Simulation summary

We ran r²SCAN+rVV10 shifted to the HSE06 gap on Gd6IrCl10 (No. 2) and found that its n∞ is 2.59, its ε∞ is 6.72, its optical constant n at 589 nm is 2.29, its static electronic birefringence is 0.365, its Δn at 589 nm is 0.313 and its E_onset (direct absorption, α = 1/μm) is 0.68 eV.
We ran r²SCAN shifted to the HSE06 gap on Rb2TlCd2F7 (I4/mmm) and found that its n∞ is 1.58, its ε∞ is 2.49, its optical constant n at 589 nm is 1.60, its static electronic birefringence is 0.001, its Δn at 589 nm is 0.001 and its constringence is 49.